Compound & Space group & Method & Atomic volume [Å³/atom] \\
\hline
Rb4SiTe4 & P42/nmc, no. 137 & r²SCAN+rVV10 & 42.4 \\